Simulation summary

crystal, space group, system, functional, volume per atom [Å^3/atom]
SnTi16Sr15O48, Fmm2, no spin, HSE, 11.9